Simulation summary

substitutional phosphorus impurity at the amorphous-Ti₀.₅₀Si₀.₅₀-on-Si contact (sample 7, atomic plane 2, Si site 1, first shell of 1 Ti and 4 Si) / r2SCAN / volume added by the dopant: -2.27 Å³ / energy left once the dopant is taken out: 0.00032 eV / volume change left once the dopant is taken out, in size: 0.11 Å³
As for Ge in plane 2 (site 1, with 2 Ge and 2 Si as neighbours) at a contact of amorphous Ti0.50(Si,Ge)0.50 on Si0.5Ge0.5, sample 2 / r2SCAN / volume added by the dopant: 2.64 Å³ / energy left once the dopant is taken out: 0.00058 eV / volume change left once the dopant is taken out, in size: 0.23 Å³
Sb_Si at the a-Ti₀.₅₀Si₀.₅₀/Si contact (plane 4, site 6, 4 Si neighbours, wide sample 6) / r2SCAN / volume added by the dopant: 6.73 Å³ / energy left once the dopant is taken out: 0.00092 eV / volume change left once the dopant is taken out, in size: 0.049 Å³
Al substituting for Ge in plane 4 (site 4, 2 Ge and 2 Si neighbors) at the a-Ti₀.₆₂(Si,Ge)0.38/Si₀.₅Ge₀.₅ interface, sample 2 / r2SCAN / volume added by the dopant: 0.534 Å³ / energy left once the dopant is taken out: 0.00042 eV / volume change left once the dopant is taken out, in size: 0.24 Å³
Al_Si at the a-Ti₀.₅₀Si₀.₅₀/Si contact (plane 3, site 3, 4 Si neighbours, wide sample 3) / r2SCAN / volume added by the dopant: 3.63 Å³ / energy left once the dopant is taken out: -0.00059 eV / volume change left once the dopant is taken out, in size: 0.18 Å³
Ga-doped a-Ti₀.₅₀Si₀.₅₀/Si contact (sample 7, dopant on Si site 1 in plane 3, with 4 Si neighbors) / r2SCAN / volume added by the dopant: 1.32 Å³ / energy left once the dopant is taken out: 0.00036 eV / volume change left once the dopant is taken out, in size: 0.011 Å³
Sb-doped a-Ti₀.₅₀(Si,Ge)0.50/Si₀.₅Ge₀.₅ contact (wide sample 4, dopant on Si site 5 in plane 1, with 4 Ti and 2 Si nearest neighbours) / r2SCAN / volume added by the dopant: 12.4 Å³ / energy left once the dopant is taken out: 0.0019 eV / volume change left once the dopant is taken out, in size: 0.067 Å³
Se-doped a-Ti₀.₅₀Si₀.₅₀/Si contact (sample 21, dopant on Si site 2 in plane 3, with 4 Si neighbors) / r2SCAN / volume added by the dopant: 1.19 Å³ / energy left once the dopant is taken out: 0.0015 eV / volume change left once the dopant is taken out, in size: 0.30 Å³